crystal  space group  functional  result
AtBiTe  P3m1, No. 156  r2SCAN+rVV10  electron effective mass in the ab plane 0.25 m0; effective electron mass in the c direction 0.64 m0
Y4SiAs2S  P2/m  DFT-r2SCAN  imaginary part of the interband dielectric function at 3 eV 8.5; imaginary part of the interband dielectric function at 5 eV 8.5
CuPd5Se8  F-43m, No. 216  DFT-r2SCAN  principal EFG component Vzz at the Cu site 0.00 ×10²¹ V/m²
AgAl4Ba2Si3  P-4m2, No. 115  DFT-r2SCAN  PDOS(EF) of barium 5d orbitals per eV per atom of Ba 0.37; PDOS(EF) of silver 4d orbitals per eV per atom of Ag 0.052; PDOS(EF) of aluminum 3p orbitals per eV per atom of Al 0.27; PDOS(EF) of silicon 3p orbitals per eV per atom of Si 0.14
GaHfW  Pmmn, No. 59  DFT-r2SCAN  modulus of rigidity (G) 73.8 GPa; modulus of elasticity 195 GPa; Poisson coefficient 0.32; D_calc 13.7 g/cm³; B 182 GPa; universal anisotropy 5.1
Mg2Sr13  P-1, No. 2  DFT-r2SCAN  resistivity–mean free path product along the worst axis 82.0 ×10⁻¹⁶ Ω m²; degree of spin polarization of the current -18 %
Sc3Ru2Ga4  C2/m  DFT-r2SCAN  modulus of rigidity (G) 60.3 GPa; modulus of elasticity 154 GPa; Poisson coefficient 0.28; D_calc 6.70 g/cm³; B 113 GPa; universal anisotropy 0.31
CdCl6Mn  R-3m, No. 166  r2SCAN+U+rVV10  cell volume per atom 34.7 Å³/atom
Na3S6UV2  C2/m, No. 12  DFT-r2SCAN  magnetic polarization J 0.34 T
CuMgNi4  F-43m, No. 216  DFT-r2SCAN  mean Bader basin volume V_Bader of Mg 5.3 Å³; mean Bader basin volume V_Bader of Ni 13.3 Å³; mean Bader basin volume V_Bader of Cu 13.7 Å³
Cl10RuY6  P-1, No. 2  DFT-HSE06  largest magnitude of the magnetisation integrated over one Ru-centred atomic sphere 0.17 Bohr magnetons
As4Fe3Rh  Pm, No. 6  DFT-r2SCAN  theoretical Eg 0.00 eV